Simulation summary

With AM05, we obtain for trigonal CoPt2Cu2 (P-3m1, No. 164) a near-Fermi-level density of states (DOS, window half-width ≈ 0.2 eV) of 0.806 states/eV per atom, an electron spin polarization in an energy window around E_F of -54.24 % and a maximum local spin moment of 1.850 μ_B.